## the second transition state in the aqueous cleavage of the Si-N bond of Si(OH)3-N(SiH3)2 (a cluster model of silicon nitride) by HF, 3 further explicit waters, etchant at 1 mol/L, associative path; at this point: H transfer
ωB97M-V/SMD//B3LYP-D4 results
bond order (Wiberg) of the Si–N linkage to the departing fragment: 0.57
IAO net charge q(Si) of the central atom: 1.87 e
intrinsic atomic orbital (IAO) charge of the departing nitrogen: -1.23 e

## the gas-phase silylation NiCp2 + SiH4 → Ni(SiH3)Cp + CpH
r²SCAN-D4//ωB97X-D3(BJ) results
remark: not checked against measurements
Δ_rH(298 K): 149.4 kJ mol⁻¹

## InGaZnO4 (IGZO) (space group P2/m, monoclinic), Al substitutional on Ga neighboring a F interstitial, Ga and Zn ordered in rows, charge +2, spin 3/2, about C1 symmetry, nucleus: Zn with 4 O at 1.94 to 2.00 Å, 4.23 Å from the atom with the most spin
PBEsol on HSE06 geometries results
⁶⁷Zn quadrupolar coupling constant C_Q: -5.50 MHz
Voronoi spin population of the atom: 0.021 electrons

## polar Pca2₁ HfO2 with cation-site fractions of 6.25% Al and 6.25% Ta, fully relaxed Hf28Al2Ta2O64 supercell, one special quasi-random structure
LDA results
remark: not checked against measurements
mean optical dielectric constant: 5.15

## Si(100)-(2×1) with two H atoms per dimer, one at each end, surface Si atom (bonded to 2 H and 2 Si; 0.1 Å above the adsorbate-free surface's top heavy atom) beside reacted AlHMe2 (inserted into a surface Si-Si bond), θ = 0.85 nm⁻²
r²SCAN+rVV10 results
remark: other products may be lower
shortest Si-H bond distance: 1.49 angstrom
max. Si-H bond distance: 1.52 angstrom
r(Si-Si): 2.34 angstrom

## gaseous Ti(C15H27NSi)(C4H6) (C15H27NSi has SMILES Cc1c(C)c(C)[c-]([Si](C)(C)[N-]C(C)(C)C)c1C, C4H6 has SMILES C=CC=C), from the crystal with space group P212121, 4 formula units per primitive cell, an ordered model of a disordered crystal
rev-vdW-DF2 results
dipole moment: 1.49 D
⟨Ti–N⟩: 1.995 angstrom
⟨Ti–C⟩: 2.313 angstrom

## aqueous hydrolysis of the Si-N bond of Si(NH2)2(OH)-NHSiH3 (Si3N4 cluster model) assisted by F⁻, associative pathway, 3 additional explicit waters, etchant concentration 1 mol/L
ωB97M-V/C-PCM//B3LYP-D4 results
remark: this method missed its lab check
G(INT4, adduct) − G(separated reactants) at 25 °C: 36.6 kJ mol⁻¹
Gibbs free energy of the fifth transition state (Si–N bond cleavage) relative to the separated reactants at 25 °C: 49.0 kJ mol⁻¹
G_rel of the product complex (25 °C, reference: infinitely separated reactants): -6.7 kJ mol⁻¹

## gas-phase dissociative electron attachment e⁻ + ZnF(acac) → ZnF⁻ + acac, acac: acetylacetonato
B2GP-PLYP-D3(BJ)//ωB97X-D3(BJ) results
remark: not checked against measurements
thermodynamic threshold (T = 0 K): 2.28 eV

## Si2N2O (space group Cmc21), F on O's site next to a vacancy of N, charge -1, spin 1/2, about C1 symmetry, nucleus: F with 1 Si at 1.68 Å, part of the defect, 1.68 Å from the atom with the most spin
HSE results
remark: in a test radical the isotropic part was over 25% off the all-electron value
smallest-magnitude ¹⁹F HFC tensor principal component: 69.6 MHz
¹⁹F hyperfine A-tensor eigenvalue with the second-largest absolute value: 79.2 MHz
largest-magnitude principal value of the ¹⁹F hyperfine tensor: 146 MHz
core-polarization contribution to the isotropic ¹⁹F hyperfine constant: -8.89 MHz

## polar o-HfO2 with 6.25% of the cations replaced by Nd and 1.56% of the O sites left vacant as compensation, zero stress, one Hf30Nd2O63 SQS supercell, coherent switching, oxygen moving across the cation planes, Pbcm pathway
HSE06 on r²SCAN+rVV10 geometries results
remark: not checked against measurements
energy barrier to polarisation reversal, ΔE_b: 181.9 meV per formula unit

## gas-phase dissociative ionization e⁻ + Ta(NtBu)(NH2)2 → Ta(NtBu)(NH2)⁺ + NH2 + 2 e⁻
B2GP-PLYP-D3(BJ)//ωB97X-D3(BJ) results
remark: not checked against measurements
thermodynamic threshold (T = 0 K): 10.68 eV

## amorphous In-Ga-Zn oxide (In:Ga:Zn = 1:3:6), O atom (bonded to 2 Ga and 1 Zn; 3.79 Å from the defect) at an O vacancy (charge 0; the missing O was bonded to 1 In, 1 Ga and 1 Zn; nearest metals Ga at 1.7 Å, In at 1.8 Å, Zn at 2.5 Å, Zn at 3.3 Å and Zn at 3.5 Å)
LAK on r²SCAN geometries results
remark: such values missed their lab check; a learned potential made the glass
electric quadrupole coupling constant C_Q of the O-17 nucleus: 4.88 MHz

## CaGa (space group Cmcm, orthorhombic), at the r2SCAN equilibrium geometry, lattice constants ordered a < c < b
r²SCAN + Boltzmann transport with a constant mean free path results
remark: this method missed its lab check; the lattice has imaginary phonons at 295 K in one or more functionals; so anisotropic that a polycrystal's value can lie far from the mean
effective carrier density derived from the magnitude of the averaged Hall coefficient at 295 K: 1.33 ×10²² cm⁻³
Hall mobility per nm of mean free path at 295 K: 2.56 cm²/(V s)

## a free-standing (10-10) film of 6 cation layers cut from wurtzite (P63mc) ZnO, 2×1 cell, with 1 × (O added as a peroxide) on each face per 34 Å² cell
r²SCAN+rVV10 results
remark: not checked against measurements
average bond length d_avg in cation layer 1 from the surface (mean of both sides of the slab): 1.929 angstrom
average bond length d_avg in cation layer 2 from the surface (mean of both sides of the slab): 1.969 angstrom
average bond length d_avg in cation layer 3 from the surface (mean of both sides of the slab): 1.969 angstrom

## SiMe2(NMe2)2 adsorbed on hydroxylated rutile SnO2(110), with 4.7 terminal OH and 4.7 bridging OH per nm², coverage 0.78 per nm², intact
r²SCAN+rVV10 results
substrate deformation energy E_def,sub: 0.24 eV
adsorbate preparation energy: 0.23 eV
interaction energy of the strained adsorbate and surface in the distortion/interaction analysis: -1.26 eV
nonlocal dispersion component of E_ads: -0.53 eV

## Mo substituting for one Ru atom 3.9 Å beneath the stepped Ru(10-15) surface
BEEF-vdW on rescaled rev-vdW-DF2 geometries results
remark: the same calculation in rev-vdW-DF2 missed its lab check on pure metals
substitution energy of Mo for Ru relative to bulk Mo and bulk Ru: -0.35 eV

## Si-N bond breaking by OH⁻(aq) in SiCN modeled as a Si(OH)3-N(CH3)2 cluster, associative pathway, 3 additional explicit waters, etchant concentration 1 mol/L
ωB97M-V/SMD//B3LYP-D4 results
remark: this method missed its lab check
electronic energy change on forming the reactant complex from the isolated reactants: -85.9 kJ mol⁻¹
ΔE_elec of TS1 (Si–O formation, 2 H transfers) vs. separated reactants: -43.8 kJ mol⁻¹
electronic energy of the adduct intermediate relative to the separated reactants: -94.4 kJ mol⁻¹
E_el(TS2, Si–N cleavage) − E_el(separated reactants): -90.4 kJ mol⁻¹
relative electronic energy of the product complex (separated reactants set to zero): -131.5 kJ mol⁻¹

## In-Zn-O in the amorphous phase (In:Zn at. ratio 1:2), O atom (bonded to 2 In and 2 Zn; 2.43 Å from the defect) at an O vacancy (charge +2; the missing O was bonded to 3 In and 2 Zn; nearest metals Zn at 2.2 Å, In at 2.4 Å, In at 2.4 Å, Zn at 2.4 Å and In at 2.6 Å)
r²SCAN results
remark: not checked against measurements; a learned potential made the glass; without the cell's charged background, about 0.2 eV higher per unit of positive charge; with the core hole its sign may differ
O 1s binding energy shift in the initial-state approximation, relative to the O mean in the pristine film: -0.11 eV
defect-induced initial-state shift in the O 1s binding energy of the same atom: 0.51 eV

## Ga2LiRu (space group Fm-3m, cubic)
r²SCAN + Boltzmann transport with electron-phonon scattering results
remark: this method missed its lab check on Hall coefficients for a constant mean free path
ordinary R_H (295 K, B → 0): 0.520 ×10⁻¹⁰ m³/C
Hall mobility limited by electron-phonon scattering at T = 295 K: 2.2 cm²/(V s)

## Br in place of one Rh atom in the top plane of the Rh(111) surface, Br relaxes off the site
rev-vdW-DF2 results
remark: metastable, as the impurity lies lower away from the site
perpendicular height of bromine measured from the outermost atoms of the clean surface: 1.69 angstrom
off-centre displacement of the bromine atom: 2.03 angstrom
nearest-neighbor Br–Rh distance: 2.49 angstrom
Br Bader charge: -0.25 e
largest atomic displacement in the host lattice: 0.05 angstrom

## SiFN(CH3)2 adsorbed on Ru/Si-terminated CsCl-type RuSi(110)
rev-vdW-DF2 results
d(N_ads–Si_surf), shortest: 2.04 angstrom
d(Si_ads–Ru_surf), shortest: 2.37 angstrom
minimum Si-Si bond length between adsorbate and surface: 2.58 angstrom
C–N bond length in the adsorbate: 1.48 angstrom
N–Si bond length in the adsorbate: 1.86 angstrom
Si–F bond length in the adsorbate: 1.62 angstrom

## gas-phase reaction P(OEt)3 → P(OEt)2 + OEt
a collision-limit estimate on PBE0-D3(BJ) results
remark: not checked against measurements
upper-limit estimate of log10(k_∞ / s⁻¹) at T = 200 °C: -19.1
upper-limit estimate of log10(k_∞ / s⁻¹) at T = 300 °C: -12.1
upper-limit estimate of log10(k_∞ / s⁻¹) at T = 400 °C: -7.2

## gaseous Al(C4H14BN2)2H (C4H14BN2 has SMILES CN(C)[BH2-]N(C)C), from the crystal with space group Pnn2, 2 formula units per primitive cell, an ordered model of a disordered crystal
rev-vdW-DF2 results
dipole moment: 2.82 D
lowest harmonic frequency: 49 cm^-1
⟨Al–N⟩: 2.039 angstrom

## adlayer of CO on Al-terminated γ-TiAl(110), supercell area of 1.37 nm²
RPBE//rev-vdW-DF2 results
remark: not checked against measurements
average binding energy per adsorbate at 10.2 per nm², with negative meaning bound: -0.62 eV
average binding energy per adsorbate at 13.1 per nm², with negative meaning bound: -0.44 eV
average binding energy per adsorbate at 16.1 per nm², with negative meaning bound: -0.26 eV
average binding energy per adsorbate at 17.5 per nm², with negative meaning bound: -0.19 eV

## the reaction cyclo[CH(SiH)CHCHCHCH]* → cyclo[CH(Si)CHCHCHCH]* + H* on Ni-terminated δ-Ni2Si(100) (axes b < a < c)
harmonic transition-state theory on RPBE//rev-vdW-DF2 results
log10 k_f(200 °C) in s⁻¹: 13.0
log10 k_f(300 °C) in s⁻¹: 13.1
log10 k_f(400 °C) in s⁻¹: 13.1
log10 of the reverse rate constant in s⁻¹ at 300 °C, per site at unit coverages: 11.1

## pristine (100) surface of TiN, reaction RuO4 → RuO3* + O* at a full inhibitor layer of HCOOH (bound by HCOOH → CHO2* + ½ H2; 5.6 per nm²), less one molecule per cell,, cell footprint 1.78 nm², gas pressure set to 10 Pa
transition-state theory on r²SCAN+rVV10 results
remark: not checked against measurements; with estimated vibrations
Arrhenius activation energy E_a with the adsorbed state as initial state, T = 250 °C: 0.72 eV
log10 of the prefactor of the reaction from the adsorbed state in s⁻¹ at 250 °C: 13.2
log10[k(250 °C)/s⁻¹] for the adsorbed precursor state reacting: 6.2
common logarithm of the rate coefficient for the reverse process (per second) at 250 °C: 11.7
log10 of the one-way (forward) rate per site in s⁻¹ at 250 °C, with no reverse reaction: 4.2

## hydroxylated α-cristobalite SiO2(101) (single silanols, 4.9 OH/nm²), C atom (bonded to 3 H and C; one of 3 alike) of intact adsorbed Y(MeCp)3, θ = 0.61 nm⁻²
HSE06 ΔSCF on r²SCAN+rVV10 geometries results
remark: not checked against measurements
core-level C 1s binding-energy shift (relative to C bonded to 3 H and C in gaseous Y(MeCp)3): -0.46 eV

## the gas-phase dissociation BH2(AsH3) → BH(AsH3) + H
PBE0-D3(BJ)//ωB97X-D3(BJ) results
remark: not checked against measurements; a ground state's spin is unsure; a species has a lower, rearranged form; the neutral has a lower form
dissociation energy at 0 K: 4.13 eV

## gas-phase reaction between BBr3 and CH3 yielding BBr2 and CH3Br by abstraction
PBE0-D3(BJ)//ωB97X-D3(BJ) results
Δ_rH(298 K): 116.6 kJ mol⁻¹

## gaseous MnCp(OH), name: (cyclopentadienyl)(hydroxo)manganese
binary-encounter-Bethe (BEB) theory on Hartree-Fock orbitals with an ωB97M-V threshold results
remark: not checked against measurements; its ionization threshold is unsure; Hartree-Fock's electronic state may differ from DFT's
electron-impact ionisation rate coefficient for Maxwellian electrons at kT = 2 eV: 6.8e-16 m³/s
electron-impact ionisation rate coefficient for Maxwellian electrons at kT = 3 eV: 4.2e-15 m³/s
electron-impact ionisation rate coefficient for Maxwellian electrons at kT = 5 eV: 2.3e-14 m³/s
electron-impact ionisation rate coefficient for Maxwellian electrons at kT = 10 eV: 1.1e-13 m³/s

## AlMe3 adsorbed on fluorinated bixbyite Y2O3(111), with 3.1 bridging F per nm², coverage 0.52 × 10¹⁴ cm⁻², molecular state
r²SCAN+rVV10 results
substrate deformation energy E_def,sub: 0.32 eV
adsorbate preparation energy: 0.60 eV
interaction energy of the strained adsorbate and surface in the distortion/interaction analysis: -3.48 eV
nonlocal dispersion component of E_ads: -0.40 eV

## B(NH2)⁺ formation from gas-phase BH(NH2) (e⁻ + BH(NH2) → B(NH2)⁺ + H + 2e⁻)
CCSD(T)//ωB97X-D3(BJ) results
remark: not checked against measurements
thermodynamic threshold (T = 0 K): 11.96 eV